| compound | symmetry | functional | K_0 [GPa] |
|---|---|---|---|
| YRhGe2 | Cmcm | DFT-r2SCAN | 116 |